First-principles data

ordered Hf0.25Ti0.75O2 (P2/m), Nb-on-Ti substitution (site 1 of 2), 1 in 6; GGA-PBEsol; lattice parameter a 4.675 Å; unit cell dimension b 3.032 Å; cell length c 9.339 Å; average distance from the dopant site to its 6 nearest neighbors 1.994 Å; relative change in mean atomic volume 1.791 %
rutile germanium dioxide, N-on-O substitution, 1 in 16; r²SCAN; lattice parameter a 4.428 Å; cell length c 2.887 Å; average distance from the dopant site to its 3 nearest neighbors 1.921 Å; relative change in mean atomic volume 0.950 %
ordered Bi2Te0.5Se0.5 (P-3m1); GGA-PBEsol; lattice parameter a 4.253 Å; cell length c 24.27 Å
6H-SiC (P63mc); r²SCAN; lattice parameter a 3.078 Å; cell length c 15.10 Å [measured: a = 3.07 Å (6H, 300 K)]
ZnSiCS (R3m), As substituting for C, 1 in 7; GGA-PBE; lattice parameter a 3.559 Å; cell length c 20.00 Å; ⟨dNN⟩ at the dopant site 2.291 Å; relative change in mean atomic volume 10.01 %
Fe2Zr2AsI (R3m), S-on-As substitution, 1 in 4; GGA-PBE; lattice parameter a 4.218 Å; cell length c 20.88 Å; average distance from the dopant site to its 10 nearest neighbors 2.760 Å; relative change in mean atomic volume 0.038 %
AlCd2AgTe4 (Pmm2); r²SCAN; lattice parameter a 4.526 Å; unit cell dimension b 9.095 Å; cell length c 6.455 Å
Ga6Mn2Zr3 (Pmmn), Ge-on-Ga substitution (9-fold site), 4.17% Ge; GGA-PBEsol; lattice parameter a 5.332 Å; unit cell dimension b 8.655 Å; cell length c 7.621 Å; average distance from the dopant site to its 9 nearest neighbors 2.720 Å; relative change in mean atomic volume -0.072 %
Al2Ag3Ni3 (Pmm2); GGA-PBE; lattice parameter a 4.344 Å; unit cell dimension b 5.521 Å; cell length c 4.735 Å
iron(II) sulfide (P4/nmm), Sb-on-S substitution, 25% Sb; rev-vdW-DF2; lattice parameter a 3.580 Å; cell length c 5.489 Å; average distance from the dopant site to its 4 nearest neighbors 2.524 Å; relative change in mean atomic volume 10.94 %
AlB6N7 (R3), C-on-N substitution (site 2 of 3), 1 in 28; rVV10; lattice parameter a 6.809 Å; cell length c 10.04 Å; average distance from the dopant site to its 2 nearest neighbors 1.494 Å; relative change in mean atomic volume 1.034 %
ordered TiGe0.25Si1.75 (C2), Ga-on-Si substitution (site 1 of 5), 14.3% Ga; GGA-PBE; lattice parameter a 4.870 Å; unit cell dimension b 8.362 Å; cell length c 8.673 Å; average distance from the dopant site to its 10 nearest neighbors 2.727 Å; relative change in mean atomic volume 2.211 %
SnPbTe2 (P4/mmm), Sb-on-Te substitution (next to 2 Pb and 4 Sn), 1 in 16; GGA-PBEsol; lattice parameter a 4.491 Å; cell length c 6.362 Å; average distance from the dopant site to its 6 nearest neighbors 3.108 Å; relative change in mean atomic volume -0.761 %
TiP-type hafnium phosphide, Se-on-P substitution (site 2 of 2), 1 in 16; r²SCAN; lattice parameter a 3.680 Å; cell length c 12.35 Å; average distance from the dopant site to its 6 nearest neighbors 2.676 Å; relative change in mean atomic volume 0.788 %
NbTaO5 (P2/m); GGA-PBEsol; lattice parameter a 5.661 Å; unit cell dimension b 3.550 Å; cell length c 12.00 Å; density 4.872 g cm⁻³; avg. NN distance rNN 1.849 Å; interaxial angle β in the conventional cell 90.05 deg
Si3CGe2 (P3m1); GGA-PBEsol; lattice parameter a 3.643 Å; cell length c 9.113 Å